Calculations on La5Te5S [C2/m, no. 12] with r2SCAN+rVV10 yield a volume-normalized absorption cross section of a small nanosphere in water (400–700 nm) of 8.4 μm²/μm³ and a volume-normalized absorption cross section of a small nanosphere in water (700–1350 nm) of 17 μm²/μm³.